Within DFT (r2SCAN), monoclinic LaP2Sb (Cm) is found to have a real permittivity ε′ at 633 nm of 12 and an imaginary part of the dielectric constant at a wavelength of 633 nm of 14.

Within r2SCAN shifted to the HSE06 gap, monoclinic InO5PaSr (C2/c) is found to have a n∞ of 1.88, an electronic part of the relative permittivity (εel) of 3.54, an optical constant n at 589 nm of 1.92, an optical birefringence (λ → ∞) of 0.016, a birefringence at 589 nm of 0.014 and an Abbe's number of 34.

tetragonal C12H12Ag2CoN8 (P-42_1c) was studied in r2SCAN+rVV10, where its electron DOS effective mass equals 20 m0, its effective density of states at the conduction band edge at 300 K equals 2.3e+21 cm⁻³, its ΔE to next CB (same spin) equals 0.00 eV, its ΔE from CBM to opposite-spin CBM equals 1.26 eV, its hole effective mass equals 48 m0 and its valence band DOS mass equals 12 m0.

Within r2SCAN shifted to the HSE06 gap, monoclinic Al2AsH3O7 (C2/m) is found to have a direct-transition absorption onset at α = 1 × 10⁴ cm⁻¹ of 7.10 eV, a theoretical optical absorption onset relative to Eg of 0.74 eV, a direct-transition absorption onset at α = 10 × 10⁴ cm⁻¹ of 7.52 eV, a direct-transition absorption coefficient α(589 nm) of 0.00 per μm and a photovoltaic efficiency limit of a 0.5 μm film from direct optical transitions of 0.0 %.

Within r2SCAN+rVV10 shifted to the HSE06 gap, orthorhombic CsCuS4Sm2 (Cmcm) is found to have a n∞ of 2.40, an electronic part of the relative permittivity (εel) of 5.77, an optical constant n at 589 nm of 2.56, an optical birefringence (λ → ∞) of 0.130, a birefringence at 589 nm of 0.203 and a direct-transition absorption onset at α = 1 × 10⁴ cm⁻¹ of 3.16 eV.

orthorhombic Al4AuY (Cmcm) was studied in DFT (r2SCAN), where its ε″ (interband, 3 eV) equals 20 and its ε″ (interband, 5 eV) equals 6.4.

Within r2SCAN+rVV10, tetragonal Ba4Bi3NaO (I4/mcm) is found to have an electron occupation of the 5p subshell per barium atom of 5.9, a barium 5p band centre (filled states only, valence band top at zero) of -13.50 eV, an electron occupation of the 6s subshell per bismuth atom of 1.8, a bismuth 6s band centre (filled states only, valence band top at zero) of -9.97 eV, an electron occupation of the 6p subshell per bismuth atom of 4.5 and a bismuth 6p band centre (filled states only, valence band top at zero) of -1.39 eV.

Within DFT (r2SCAN), orthorhombic AgGaO6Se2 (Pnma) is found to have an energy spacing of the two uppermost valence bands of 0.00 eV.